Calculated properties

crystal, case, theory, remark, result
"TiSi(210) surface reaction SiBrI3* → SiI3* + Br* (Si-terminated slab, cell edges b < c < a)", -, RPBE//rev-vdW-DF2, an adsorbate has partly split; it probably has a faster way to split; no saddle was found on the path, energy of the highest point on the proposed path relative to the adsorbed reactant 0.22 eV
reaction Co(tmeda)Cl* → Co(tmeda)* + Cl* on Si-terminated CoSi2(111), tmeda: tetramethylethylenediamine, optB88-vdW//rev-vdW-DF2, the same calculation in rev-vdW-DF2 missed its lab check; no saddle was found on the path, energy of the highest point on the proposed path relative to the adsorbed reactant 0.13 eV
the reaction MoO2(acac)* → MoO2* + acac* on Mo(111), acac: acetylacetonate, optB88-vdW//rev-vdW-DF2, "the same calculation in rev-vdW-DF2 missed its lab check; an earlier saddle may be higher; no saddle, and the path may rise further", energy of the highest point on the proposed path relative to the adsorbed reactant 0.50 eV
N2H4* dissociation to 2 NH2* on Ir(111) pre-covered with 13.6 F atoms/nm², supercell area of 1.03 nm², r2SCAN+rVV10//rev-vdW-DF2, "the same calculation in rev-vdW-DF2 missed its lab check on clean surfaces' barriers; no saddle, and the path may rise further", energy of the highest point on the proposed path relative to the adsorbed reactant 0.99 eV; peak energy of the proposed pathway relative to the adsorbed products at infinite separation 0.79 eV
the reaction SiF2CH3* → SiFCH3* + F* on Si-terminated tetragonal MoSi2(112), -, optB88-vdW//rev-vdW-DF2, the same calculation in rev-vdW-DF2 missed its lab check; no saddle was found on the path, energy of the highest point on the proposed path relative to the adsorbed reactant 0.42 eV
reaction SiOH* → OH* + Si* on Si-terminated tetragonal WSi2(112), -, RPBE//rev-vdW-DF2, "no saddle, as the path falls straight to the products", energy of the highest point on the proposed path relative to the adsorbed reactant 0.33 eV
Al(CH3CH(CH2)CH3)(acac)* → Al(CH3CH(CH2)CH3)* + acac* on Al/Rh-terminated RhAl(110), acac: acetylacetonate, r2SCAN+rVV10//rev-vdW-DF2, the same calculation in rev-vdW-DF2 missed its lab check; no saddle was found on the path, energy of the highest point on the proposed path relative to the adsorbed reactant 1.36 eV
Si2H6* dissociation to 2 SiH3* on the Si termination of TaSi2(10-12), -, RPBE//rev-vdW-DF2, "an adsorbate has partly split; it probably has a faster way to split; no saddle, as the path falls straight to the products", energy of the highest point on the proposed path relative to the adsorbed reactant 0.23 eV